Simulation summary

- a-InGaO (In:Ga = 1:5), Ga atom (bonded to 5 O; 3.66 Å from the defect) at an O vacancy holding two H (charge 0; as two H on metals; the missing O was bonded to 3 Ga; nearest metals Ga at 1.9 Å, Ga at 1.9 Å, Ga at 2.1 Å, Ga at 3.1 Å and Ga at 3.6 Å): DFT (r2SCAN) (remark: not checked against measurements; a learned potential made the glass; with the core hole its sign may differ) initial-state Ga 1s binding-energy shift (relative to its element's mean in the defect-free film) -0.12 eV, initial-state Ga 1s binding-energy shift (relative to the same atom without the defect) -0.11 eV
- a-GaZnO (Ga:Zn = 5:1), Ga atom (bonded to 5 O and 1 H; to 5 O without the defect; 1.73 Å from the defect) at interstitial H (charge -1; as H on metal; nearest metals Zn at 1.7 Å, Ga at 1.7 Å, Zn at 2.8 Å, Ga at 3.1 Å and Ga at 3.1 Å): DFT (r2SCAN) (remark: not checked against measurements; a learned potential made the glass; usually not the lowest form at this charge; without the cell's charged background, about 0.2 eV higher per unit of positive charge; with the core hole its sign may differ) initial-state Ga 1s binding-energy shift (relative to its element's mean in the defect-free film) -0.38 eV, initial-state Ga 1s binding-energy shift (relative to the same atom without the defect) -0.42 eV